Calculated properties

Q: What does LAK give for orthorhombic HgZn3SeTeS2 (Pmm2, orthorhombic) (remark: doubtful: it includes the strain energy of another functional's geometry)?
A: The mixing energy relative to HgZn3SeTe3 and HgZn3SeS3 in the Pmm2 structure is 22.32 meV/atom.